First-principles data

SevenNet-0 (machine-learned potential) run on monoclinic Co3 Cu1 Ni2 W2 (#5) (remark: doubtful: it relaxed to a cell whose proportions differ from the given one's by over 8%) finished: bulk modulus = 260 GPa